Within r2SCAN+SOC, Ti substituting for Nb in NbVSb4 (Cm) (1 in 6) is found to have a N(E) within ~0.4 eV of E_F of 0.350 states/eV per atom. Ga substituting for Al in YRu3AlSn (P-6m2) (1 in 6) was studied in EV93, where its N(E) within ~0.4 eV of E_F equals 1.152 states/eV per atom.